1. rutile (titanium dioxide), Pd_Ti defect, charge -2, spin 1, about D2h symmetry, nucleus: Pd with 6 O at 2.10 to 2.16 Å, part of the defect and with the most spin: r2SCAN on HSE06 geometries Voronoi spin population of the atom 1.239 electrons
2. wurtzite Al0.75Sc0.25N with Hf on 6.25% of the cation sites and compensating vacancies on 2.08% of the cation sites, (0001) film at +1% biaxial strain, one quasi-random Al32Sc12Hf3N48 cell, uniform polarization reversal through the layered hexagonal structure: GGA-PBEsol (remark: the same calculation in r2SCAN+rVV10 missed its lab check; real films switch at far lower fields) intrinsic coercive field for forward switching, from the steepest slope of the energy path 12.9 MV/cm, intrinsic switching field from the maximum slope of the energy path, backward 12.3 MV/cm
3. S in place of one Ti atom in the top plane of the Si/Ti-terminated C54-TiSi2(131) surface, axes a < b < c, S relaxes off the site: RPBE on rescaled rev-vdW-DF2 geometries (remark: the same calculation in rev-vdW-DF2 missed its lab check on pure metals; metastable, as the impurity lies lower away from the site) E_sub (S from H₂S(g) − H₂(g), Ti to Ti(s)) 0.88 eV, segregation energy E_seg with respect to the same type of site at a depth of 4.6 Å (negative if this site is favoured) -3.01 eV
4. amorphous In-Ga-Zn oxide (In:Ga:Zn = 2:3:1), Ga atom (bonded to 5 O; 2.99 Å from the defect) at interstitial H (charge +1; as a hydroxyl; nearest metals Ga at 2.4 Å, Ga at 2.5 Å, In at 2.7 Å, Ga at 2.9 Å and Ga at 3.0 Å): r2SCAN meta-GGA (remark: not checked against measurements; a learned potential made the glass; without the cell's charged background, about 0.2 eV higher per unit of positive charge; with the core hole its sign may differ) Ga 1s XPS binding energy shift (initial-state approximation) referenced to the mean of all Ga sites in the defect-free film 0.19 eV, defect-induced initial-state shift in the Ga 1s binding energy of the same atom 0.10 eV
5. second transition state in the aqueous cleavage of the B-O bond of B(OH)F-OSi(OH)3 (a cluster model of borosilicate glass) by OH⁻ with N(CH3)4⁺, 3 further explicit waters, etchant at 1 mol/L, its parts already together, associative path; at this point: B-O breaks: ωB97M-V/SMD//B3LYP-D4 WBI of the B–O bond to the leaving group 0.19, charge of the central B in Knizia's intrinsic atomic orbital scheme 0.98 e, q_IAO(leaving O) -1.03 e
6. gaseous CoCp(C4H6)⁻, doublet, rearranged, anion of: (butadiene)(cyclopentadienyl)cobalt: ωB97X-D3(BJ) (remark: a ground state's spin is unsure) smallest Co–C separation 1.946 Å
7. p(2×2) asymmetric-dimer reconstruction of clean Ge(100), N atom (in C4H13N2Si; bonded to 2 C and Si, and to Ge of the surface) of the adsorbed product of the step SiH(NMe2)3 → SiH(NMe2)2* + NMe2*, at a coverage of 0.78/nm²: HSE06 ΔSCF on r2SCAN+rVV10 geometries (remark: not checked against measurements; the product may have lower forms) N 1s binding energy shift with respect to N bound to 2 C and one Si in gaseous tris(dimethylamino)silane 0.63 eV
8. wurtzite AlN [P63mc], O on N's site next to Ti on Al's site, in its lowest form at each charge: DD-r2SCAN (remark: not checked against measurements) (0/−1) CTL above the VBM 5.87 eV, linear pressure coefficient of ε(0/-1) − E_VBM 12 meV/GPa, pressure coefficient of the energy separation from the (0/-1) level up to the CBM 32 meV/GPa
9. amorphous ternary oxide containing indium and zinc in a mole ratio of 5 to 1, In atom (bonded to 6 O at 2.09 to 2.26 Å), pristine, quenched model 3: HSE06 on r2SCAN geometries (remark: such values missed their lab check, which had only other elements; a learned potential made the glass) ¹¹⁵In quadrupolar coupling constant C_Q -238 MHz
10. amorphous Ga2O3, reaction Ga-O + HBr → Ga-Br + H-O of one molecule with one Ga-O bond, at one 2.01 Å bond picked as typical, with the attacked Ga bonded to 6 O, and the leaving O to 3 Ga at angles of 107° and 131° to the bond: r2SCAN+rVV10 (remark: this method missed its lab check on reaction energies; a learned potential made the glass; other bonds change too; the search is unsure in glasses with a metal; the molecule falls apart with no barrier) Gibbs free energy of reaction at 25 °C with each gas at 1 bar 1.71 eV, Gibbs free energy of reaction at 400 °C with each gas at 1 bar 2.32 eV, Gibbs free energy of reaction at 900 °C with each gas at 1 bar 3.12 eV
11. excess Au atom in non-crystalline SiO₂, q = +3, ensemble mean over amorphous models, lowest-energy site in each: r2SCAN meta-GGA (remark: a learned potential made the glass; charge or spin leaves the guest in some cells; an electronic state is unsure) Bader partial charge of gold 1.17 e, net spin moment 0.5 μ_B
12. bare (111) face of Cu, one impact of a neutral 35 eV Ar atom, 0° off normal, aimed 0.1 Å from the center of the most open top-layer hollow, initial line of flight 1.36 and 1.47 Å from two top Cu atoms, T_sub = 0 K, depth w.r.t. the uppermost host atom (+ below, − above): r2SCAN molecular dynamics (remark: one trajectory, not a mean) potential energy change at 27.8 fs 18.06 eV, potential energy change at 41.2 fs 12.11 eV, potential energy change at 113.6 fs 20.63 eV, potential energy change at 158.6 fs 17.26 eV, potential energy change at 197.5 fs 12.87 eV, potential energy change at 235.5 fs 12.56 eV
13. theta-Al2O3 [C2/m], Hf on Al's site next to Mg on Al's site, in its lowest form at each charge: HSE06 hybrid DFT (remark: the supercell may bias an open shell's anisotropy; not checked against measurements) change in defect formation energy at -1.5% volumetric strain under hydrostatic deformation, charge state +1, Fermi level at the VBM 326 meV, change in defect formation energy at +1.5% volumetric strain under hydrostatic deformation, charge state +1, Fermi level at the VBM -323 meV, formation enthalpy change of the defect in charge state +1 with -2% equibiaxial strain in the (001) plane, Fermi energy at the valence-band edge 634 meV, formation enthalpy change of the defect in charge state +1 with +2% equibiaxial strain in the (001) plane, Fermi energy at the valence-band edge -654 meV, ΔE^f (q = +1, EF = Ev, σ ∥ [100], ε = -1%) 79 meV, ΔE^f (q = +1, EF = Ev, σ ∥ [100], ε = +1%) -80 meV
14. orthorhombic InPd₂ [Pnma], J ∥ [010] on (101), single crystal, Fuchs-Sondheimer-type diffuse surfaces with p = 0: r2SCAN + a Boltzmann size-effect model (remark: not checked against measurements; its bulk resistivity comes from a calculation that missed its lab check) ρ(295 K) of a square wire, w = h = 5 nm 28.1 μΩ-cm, ρ(295 K) of a square wire, w = h = 10 nm 18.9 μΩ-cm, ρ(295 K) of a square wire, w = h = 20 nm 14.3 μΩ-cm
15. amorphous InGaZnO₄ generated with a cooling rate of 3 K/ps, Ga atom (bonded to 4 O; 3.78 Å from the defect) at an O vacancy (charge 0; the missing O was bonded to 2 In and 1 Ga; nearest metals In at 1.4 Å, In at 2.3 Å, Ga at 2.4 Å, In at 3.1 Å and Zn at 3.2 Å): r2SCAN meta-GGA (remark: such values missed their lab check; a learned potential made the glass) ⁷¹Ga C_Q 19.1 MHz, quadrupolar asymmetry 0.75
16. a-In–Ga–Zn–O with cation ratio In:Ga:Zn = 5:1:6, O atom (bonded to 4 Zn; 2.99 Å from the defect) at an O vacancy holding one H (charge -1; as H on metal; the missing O was bonded to 1 In and 2 Zn; nearest metals Zn at 1.9 Å, Zn at 2.0 Å, In at 2.4 Å, In at 2.7 Å and Zn at 2.8 Å): r2SCAN meta-GGA (remark: such values missed their lab check; a learned potential made the glass; metals trap two of the electrons, and in HSE06 such forms are almost never as stable as charge +1) ¹⁷O quadrupole coupling C_Q (eQV_zz/h) -1.53 MHz, quadrupolar asymmetry 0.54
17. the aqueous equilibrium [Sn(H3SiO4)(OH)3(H2O)2] ⇌ [Sn(H3SiO4)(OH)4(H2O)]⁻ + H⁺, ligand, in any protonation state: silicate: ωB97M-V/C-PCM//B3LYP-D4 with no outer waters and a literature proton hydration energy (remark: the same calculation in ωB97M-V/SMD missed its lab check) −log Ka at 25 °C 2.4
18. La-P co-doped m-HfO₂ (P21/c), 6.25 cat% La and 6.25 cat% P, no applied stress, one SQS realization with cell contents Hf₂₈La₂P₂O₆₄: DFT-LDA (remark: not checked against measurements) one third of the trace of the optical dielectric tensor 4.83
19. dissociation of adsorbed CH₂NH₂ into adsorbed CH₂NH and H on the Al/Ru-terminated RuAl(110) surface: rev-vdW-DF2 r(N···H) of the scissile bond in the transition structure 1.43 Å, modulus of the imaginary harmonic frequency of the transition structure on a rigid slab 1131 cm-1, net QTAIM charge on the adsorbate in the transition state -0.19 e, ΔE_ZPE‡ for the forward reaction -0.23 eV
20. Ir(111)-supported Ni4 cluster, not reacted with the substrate: RPBE (remark: the same calculation in r2SCAN+rVV10 missed its lab check) relative energy of the upright or heaped isomer with respect to the flat-lying isomer 0.67 eV
21. hydroxyl-terminated monoclinic HfO₂ (1̄11) (terminal OH: 2.3 nm⁻², bridging OH: 2.3 nm⁻², H₂O: 2.3 nm⁻²), surface O atom (bonded to 3 Hf, and to Ta of the adsorbate; 1.2 Å below the adsorbate-free surface's top heavy atom) beside the adsorbed product of the step O-H* + Ta(NMe2)5 → O-Ta(NMe2)4* + HNMe2, at a coverage of 0.76/nm²: HSE06 ΔSCF on r2SCAN+rVV10 geometries (remark: its lab check passed, but had no case like this; the product may have lower forms) O 1s core-level binding energy (CLBE, from the surface's pre-adsorption vacuum level, aligned to one measured peak) 534.80 eV, O 1s BE shift from the substrate signal 0.08 eV
22. Sn-doped InN (P63mc, 1.39% of In sites substituted, 4.5×10²⁰ cm⁻³), neutral dopants in a periodic supercell, undoped r2SCAN lattice parameters, without SOC: TASK on r2SCAN geometries (remark: not checked against measurements) dopant scattering strength for electrons 0.90 eV from the band edge at scattering vector 0.37 Å⁻¹, as rms matrix element times cell volume 60 eV Å³
23. 2H-stacked MoSe₂ (P63/mmc) in which hafnium substitutes for 4.17% of the molybdenum atoms (impurity density 6.7×10²⁰ cm⁻³), layered bulk crystal, periodic neutral dopants, pristine r2SCAN+rVV10 cell, no SOC: r2SCAN on r2SCAN+rVV10 geometries (remark: not checked against measurements) shift of the valence band maximum on doping, referenced to the host atomic cores 0.104 eV, remaining spectral weight at the top of the valence band 87 %, atom-projected weight of Hf at the valence band edge EV 2.8 %, CBM shift upon doping, with host-core alignment 0.044 eV, Bloch spectral weight of the CB edge 95 %, proportion of the CBM wavefunction residing on Hf 0.2 %
24. inward diffusion of O at the Ni-terminated δ-Ni₂Si(100) surface, b < a < c, 1.9×10¹⁴ O atoms/cm², inward from the best on-surface site to the best site in the top 2.15 Å: rev-vdW-DF2 (remark: not checked against measurements) overall activation energy (no ZPE) 2.47 eV, ZPE correction to Ea -0.04 eV, ν0(300 °C) 5.7e+12 s⁻¹
25. (0001̄) face of 4H-SiC with one H on each top C atom, after adsorbing 6.1 HF units per nm², surface unit cell of 0.98 nm²: r2SCAN+rVV10 (remark: a rebuilt layer, which a real surface needn't reach; on the hexagonally stacked one of this polytype's two terraces; this method missed its lab check on level shifts) ΔV_vac relative to the unmodified surface, referenced to the bulk-like potential in the slab interior 1.47 eV
26. Ag(111) (clean surface), surface Ag atom (bonded to 9 Ag, and to C of the adsorbate; 0.2 Å above the adsorbate-free surface's top heavy atom) beside the adsorbed product of the step AlMe3 → AlMe2* + Me*, at a coverage of 0.87/nm²: r2SCAN+rVV10 (remark: the product may have lower forms) shortest Ag–Ag bond length 2.89 Å, largest bond length d(Ag–Ag) 2.98 Å, r(Ag_surf–C_ads) 2.18 Å
27. the reaction NH3* → NH2* + H* on Rh(211) precovered with 1.7 (Cp) per nm², 1.78 nm² cell: optB88-vdW//rev-vdW-DF2 (remark: the same calculation in rev-vdW-DF2 missed its lab check on clean surfaces' barriers; the search may have missed a lower arrangement of the layer; any barrier to entering the layer is left out) TS energy vs. gas-phase reactant -0.14 eV
28. SiO₂(101) (α-cristobalite, single SiOH: 4.9 nm⁻²), Sb atom (in Cl2Sb; bonded to 2 Cl, and to O of the surface) of the adsorbed product of the step O-H* + SbCl3 → O-SbCl2* + HCl, at a coverage of 0.61/nm²: r2SCAN ΔSCF on r2SCAN+rVV10 geometries (remark: its lab check passed, but had no case like this; its calibration, in a metal, may not carry over; the product may have lower forms; less sure, as electrons probably drifted into a level that the hole pulls down) Sb 3d5/2 core-level binding energy (CLBE, from the surface's pre-adsorption vacuum level, aligned to one measured peak) 536.63 eV
29. argutite (germanium dioxide), Ptᵢ defect: r2SCAN with HSE06 band edges (remark: a further charge may be stable; a lower state may be missing) highest stable charge state 4 e, minimum stable charge q_min 0.00 e
30. LaF₃ surface with (0001) orientation, ligand transfer F* + Ga(NMe2)3 → NMe2* + GaF(NMe2)2, which hands NMe2 to a top La atom (originally bonded to 9 F), surface unit cell of 1.33 nm²: RPBE//r2SCAN+rVV10 (remark: not checked against measurements) adsorption energy of the reactant in the initial state, negative when bound 0.34 eV, reaction energy from the separated reactants to the separated products 1.55 eV, ΔE_rxn (separated reactants → adsorbed products, before desorption) 1.50 eV, desorption energy of the gaseous reaction product 0.04 eV
31. one Si atom on defective freestanding ML 1H-WS₂ (single S vacancy in the top plane): rev-vdW-DF2 on r2SCAN+rVV10 geometries (remark: barely checked against measurements) adsorption energy E_ads at the most favourable site (referenced to the free atom, positive means bound) 3.67 eV, ΔE_trap at the deepest site (relative to a pristine-sheet adatom, negative if trapped) -2.31 eV
32. freestanding ZrO₂ membrane with (101) faces and 6 cation layers, derived from the tetragonal P42/nmc polymorph, hkl for a 3.6 × 3.6 × 5.2 Å cell, bare, 2 × (Zr → Dy) and 1 V_O per 45 Å² cell, dopants mid-slab: one-shot HSE06 on r2SCAN+rVV10 orbitals and geometries (remark: not checked against measurements; the doped film is only metastable) solution energy per Dy from bixbyite-type (C-type) Dy₂O₃, precipitating monoclinic ZrO₂ -0.198 eV per Dy